Computed values

- 4H-carborundum, substitutional erbium on the carbon site, 4H, C(k) site, q = +3, off-center Er (vacancy-interstitial-like), no phonon-carrier scattering, n_def = 1×10²⁰ cm⁻³, orientational average: PBEsol (partly with r2SCAN force constants) + T-matrix and Boltzmann transport (remark: the same calculation in r2SCAN missed its lab check on dopants that give free carriers; the defect's scattering is probably a little low; from a small supercell, whose images affect the defect strongly; sensitive to a small gap between the defect's levels) lattice thermal conductivity at 200 K 115 W/(m K), lattice thermal conductivity at 400 K 69.9 W/(m K), lattice thermal conductivity at 600 K 54.6 W/(m K)
- zincblende AlP [F-43m, No. 216], Co at the Al position (CoAl), q = -1, S = 3/2, without phonon–carrier scattering, n_def = 1×10²⁰ cm⁻³: PBEsol (partly with r2SCAN force constants) + T-matrix and Boltzmann transport (remark: the same calculation in r2SCAN missed its lab check on dopants that give free carriers; the defect's scattering is probably a little low; leaves out scattering by the defect's spin or reorientation) lattice thermal conductivity at 200 K 91.0 W/(m K), lattice thermal conductivity at 400 K 44.2 W/(m K), lattice thermal conductivity at 600 K 29.0 W/(m K)
- cubic InP [F-43m, No. 216], Al at the In position (AlIn), charge q = 0, n_def = 1×10²⁰ cm⁻³: r2SCAN + T-matrix and Boltzmann transport (remark: this method missed its lab check) lattice thermal conductivity at 200 K 46.8 W/(m K), lattice thermal conductivity at 400 K 25.8 W/(m K), lattice thermal conductivity at 600 K 17.0 W/(m K)
- beta-Si3N4 [P63/m], vacancy on Si's site, charge -4, no free-carrier scattering, 1e20 defects/cm³, averaged over directions: r2SCAN + T-matrix and Boltzmann transport (remark: this method missed its lab check on dopants that give free carriers; the defect's scattering is probably a little low; this method makes the pure crystal's conductivity far too high; a lower structure may have been missed; this charge state may not be the stable one) lattice thermal conductivity at 200 K 122 W/(m K), lattice thermal conductivity at 400 K 65.9 W/(m K), lattice thermal conductivity at 600 K 47.5 W/(m K)
- hexagonal GaN, Zn at an interstitial site (Zn_{i}), q = +2, defect density 1×10²⁰ cm⁻³, without phonon-carrier scattering, orientational average: HSE06 (partly with r2SCAN force constants) + T-matrix and Boltzmann transport (remark: the same calculation in r2SCAN missed its lab check on dopants that give free carriers; the defect's scattering is probably a little low) lattice thermal conductivity at 200 K 150 W/(m K), lattice thermal conductivity at 400 K 79.0 W/(m K), lattice thermal conductivity at 600 K 56.9 W/(m K)
- MgO [Fm-3m, No. 225], Cd at the Mg position (CdMg), charge q = 0, n_def = 1×10²⁰ cm⁻³: PBEsol (partly with r2SCAN force constants) + T-matrix and Boltzmann transport (remark: the same calculation in r2SCAN missed its lab check) lattice thermal conductivity at 200 K 58.2 W/(m K), lattice thermal conductivity at 400 K 31.6 W/(m K), lattice thermal conductivity at 600 K 20.8 W/(m K)
- beta-Ga2O3 [C2/m, No. 12], S at the O position (SO), threefold-coordinated O site with two octahedral Ga neighbors, neutral charge state, defect concentration 1×10²⁰ cm⁻³, directionally averaged: HSE06 (partly with r2SCAN force constants) + T-matrix and Boltzmann transport (remark: the same calculation in r2SCAN missed its lab check) lattice thermal conductivity at 200 K 24.5 W/(m K), lattice thermal conductivity at 400 K 11.1 W/(m K), lattice thermal conductivity at 600 K 7.30 W/(m K)
- wurtzite AlN, As at an interstitial site (As_{i}), q = -1, defect density 1×10²⁰ cm⁻³, without phonon-carrier scattering, orientational average: HSE06 (partly with r2SCAN force constants) + T-matrix and Boltzmann transport (remark: the same calculation in r2SCAN missed its lab check on dopants that give free carriers; the defect's scattering is probably a little low; rough, as a distortion around the defect is nearly unstable) lattice thermal conductivity at 200 K 84.8 W/(m K), lattice thermal conductivity at 400 K 63.2 W/(m K), lattice thermal conductivity at 600 K 50.9 W/(m K)
- α-Al2O3, vacancy on the O sublattice, neutral defects, 1 × 10²⁰ cm⁻³, directionally averaged: HSE06 (partly with r2SCAN force constants) + T-matrix and Boltzmann transport (remark: the same calculation in r2SCAN missed its lab check; a lower structure may have been missed; this charge state may not be the stable one) lattice thermal conductivity at 200 K 60.1 W/(m K), lattice thermal conductivity at 400 K 23.8 W/(m K), lattice thermal conductivity at 600 K 15.5 W/(m K)
- zincblende GeSi, Zn at the Si position (ZnSi), ordered host, 1×10²⁰ defects per cm³ in charge state -2, excluding free-carrier scattering: HSE06 (partly with r2SCAN force constants) + T-matrix and Boltzmann transport (remark: the same calculation in r2SCAN missed its lab check on dopants that give free carriers; the real, disordered material conducts heat much less well) lattice thermal conductivity at 200 K 85.6 W/(m K), lattice thermal conductivity at 400 K 47.7 W/(m K), lattice thermal conductivity at 600 K 35.0 W/(m K)
- rutile SnO2 [P4_2/mnm, No. 136], Li at the Sn position (LiSn), q = -3, defect density 1×10²⁰ cm⁻³, without phonon-carrier scattering, orientational average: HSE06 (partly with r2SCAN force constants) + T-matrix and Boltzmann transport (remark: the same calculation in r2SCAN missed its lab check on dopants that give free carriers; the defect's scattering is probably a little low) lattice thermal conductivity at 200 K 43.5 W/(m K), lattice thermal conductivity at 400 K 23.8 W/(m K), lattice thermal conductivity at 600 K 16.6 W/(m K)
- wurtzite BeO [P6_3mc, No. 186], C at the Be position (CBe), defect charge -4, off-center C resembling an interstitial next to a vacancy, scattering by free carriers excluded, 1e20 defects per cm³, mean over crystal directions: r2SCAN + T-matrix and Boltzmann transport (remark: this method missed its lab check on dopants that give free carriers; the defect's scattering is probably a little low) lattice thermal conductivity at 200 K 120 W/(m K), lattice thermal conductivity at 400 K 80.6 W/(m K), lattice thermal conductivity at 600 K 64.4 W/(m K)
- ZnInGaO4 [R3m, No. 160], Hf at the In position (HfIn), ordered host, defect charge +1, defect density 1E20/cm³, carrier scattering of phonons omitted, direction-averaged: r2SCAN + T-matrix and Boltzmann transport (remark: this method missed its lab check on dopants that give free carriers; the defect's scattering is probably a little low; the real, disordered material conducts heat much less well) lattice thermal conductivity at 200 K 36.3 W/(m K), lattice thermal conductivity at 400 K 15.6 W/(m K), lattice thermal conductivity at 600 K 10.0 W/(m K)
- bixbyite In2O3 [Ia-3], vacancy on O's site, neutral, 1e20 defects/cm³: PBEsol (partly with r2SCAN force constants) + T-matrix and Boltzmann transport (remark: the same calculation in r2SCAN missed its lab check; a lower structure may have been missed; this charge state may not be the stable one) lattice thermal conductivity at 200 K 13.0 W/(m K), lattice thermal conductivity at 400 K 7.00 W/(m K), lattice thermal conductivity at 600 K 5.04 W/(m K)
- cubic BAs, O at the As position (OAs), Q = -1 e, N_unpaired = 2, off-site relaxation of O, free-carrier scattering omitted, N_defect = 1 x 10^20 cm^-3: PBEsol (partly with r2SCAN force constants) + T-matrix and Boltzmann transport (remark: the same calculation in r2SCAN missed its lab check on dopants that give free carriers; leaves out scattering by the defect's spin or reorientation; from a small supercell, whose images affect the defect strongly) lattice thermal conductivity at 200 K 153 W/(m K), lattice thermal conductivity at 400 K 92.8 W/(m K), lattice thermal conductivity at 600 K 73.8 W/(m K)
- C [Fd-3m], interstitial Cu, charge +1, no free-carrier scattering, 1e20 defects/cm³: PBEsol (partly with r2SCAN force constants) + T-matrix and Boltzmann transport (remark: the same calculation in r2SCAN missed its lab check on dopants that give free carriers; may not be converged in the phonon mesh; from a small supercell, whose images affect the defect strongly; rough, as a distortion around the defect is nearly unstable) lattice thermal conductivity at 200 K 268 W/(m K), lattice thermal conductivity at 400 K 300 W/(m K), lattice thermal conductivity at 600 K 297 W/(m K)